* bond cleavage in Ta(CH$_3$)$_3$Cl$_2$* yielding Ta(CH$_2$)(CH$_3$)$_2$Cl$_2$* + H* on ε-TaN(10$\bar{1}$1) terminated by N atoms: harmonic transition-state theory on rev-vdW-DF2 (remark: this method missed its lab check on barriers; it probably has a faster way to split) log10 k$_{fwd}$ (s⁻¹) at 200 °C 9.7, log10 k$_{fwd}$ (s⁻¹) at 300 °C 10.3, log10 k$_{fwd}$ (s⁻¹) at 400 °C 10.7, log10 of the reverse rate coefficient in s⁻¹ per surface site at 300 °C, for unit coverages of the reacting species -1.8, reactive sticking coefficient at 300 °C (log10) 0.0
* pseudomorphic Ru on fcc Co(110): PBEsol (remark: the same calculation in r2SCAN+rVV10 missed its lab check on wetting) ΔE per atom for adding monolayer 1 from unstrained bulk metal (< 0 for wetting) 0.57 eV, formation energy per atom of monolayer 2 relative to the unstrained bulk metal 0.54 eV, formation energy per atom of monolayer 3 relative to the unstrained bulk metal 0.63 eV, Δγ = (E$_{ML}$/sub − E$_{sub}$ − N E$_{bulk}$)/A 1.07 J/m2, average energy per atom to desorb the whole first monolayer as free atoms 7.20 eV, subsurface burial energy of the first monolayer, per atom (negative if burial is favored) -0.01 eV